[r²SCAN on r²SCAN+rVV10 geometries] 0.25 ML O(hcp)/Ru(0001)-(2×2), Ti atom (bonded to 4 I, and to O and 2 Ru of the surface) of intact adsorbed TiI4, adsorption density 0.99 nm⁻² (remark: partly dissociated, with a bond stretched by over 18%; at best metastable, as a reacted form is lower; a bond of the surface opens): Bader atomic charge q(Ti) in the electronic ground state = 1.69 e, net Bader charge of the core-ionized titanium atom, core-hole charge included = 1.31 e, adsorbate Bader electron gain in the core-hole state (overstates charge transfer) = 1.21
[r²SCAN] β-Si3N4 (P63/m), interstitial Au, in its lowest form at each charge (remark: not checked against measurements): ε(1+/0) − E_v = 2.51 eV, pressure coefficient of the (+1/0) transition level relative to the valence band maximum = 4 meV/GPa, d[E_C − ε(+1/0)]/dP = 11 meV/GPa
[HSE] wurtzite AlN (P63mc), Cl on N's site, charge +1, spin 1/2, about Cs symmetry, nucleus: Al with 4 N at 1.87 to 1.90 Å, 3.32 Å from the atom with the most spin: ²⁷Al quadrupolar coupling constant = -1.87 MHz, quadrupolar asymmetry parameter η_Q = 0.78, Voronoi spin population of the atom = 0.011 electrons, s-projected spin magnetization within the atom's PAW sphere = 0.004 electrons, site-projected net spin of p character (PAW sphere) = 0.003 electrons, d-orbital spin population in the atom's PAW sphere = 0.001 electrons
[r²SCAN-D4//ωB97X-D3(BJ)] dissociation of gaseous In(NH2)2 into In(NH2) and NH2 (remark: not checked against measurements): BDE at 0 K = 1.25 eV
[HSE] 4H-SiC, C-site vacancy complexed with a Mg-on-Si substitution, hexagonal Si site plus cubic (k) C site, M(q = +1) = 1 μ_B, M(q = 0) = 0 μ_B (remark: such values missed their lab check): emission FWHM at 0 K for electron capture in charge state +1 = 0.42 eV
[transition-state theory on rev-vdW-DF2//r²SCAN+rVV10] amorphous HfO2 with 6.7 OH/nm², reaction Hf(NEtMe)4 → HfC12H32N4(H)* (in which the surface's O-H bond parts, with what it took from the surface in brackets; Hf(NEtMe)4 = tetrakis(ethylmethylamido)hafnium) at a full inhibitor layer of butanethiol (bound by BuSH + OH* → C4H9S* + H2O; 3.3 per nm²), surface cell area 1.19 nm², p = 10 Pa (remark: not checked against measurements; from a constrained structure, not a true saddle; one patch of a glass that a learned potential made; the product can fall back, so it assumes a further step that takes 1 s; the top may be a constrained point on the way into the layer; with estimated vibrations): log10 of the site-normalised net rate (s⁻¹) at 150 °C, parallel reactions not considered = -7.8, log10 of the site-normalised net rate (s⁻¹) at 250 °C, parallel reactions not considered = -9.7, log10 of the site-normalised net rate (s⁻¹) at 350 °C, parallel reactions not considered = -11.4
[harmonic transition-state theory on optB88-vdW//rev-vdW-DF2] dissociation of adsorbed W((CH3)3CN) into W* and (CH3)3CN* on W(110) (remark: the same calculation in rev-vdW-DF2 missed its lab check on barriers; the saddle has no imaginary mode on a rigid slab; the path may not begin at the reactant's pose): log10 of the site-normalized backward rate constant in s⁻¹ at unit coverages, 300 °C = 3.5
[rev-vdW-DF2] a single Cu adatom on bare θ-TaN(0001), ending in Ta (remark: the same calculation in r2SCAN+rVV10 missed its lab check on barriers): hopping diffusion barrier E_hop along the lowest-barrier direction = 0.174 eV